r²SCAN predicts that SrCa3Si8 in C222 has a mean separation ⟨d⟩ between calcium and its 12 closest neighbors of 3.212 Å.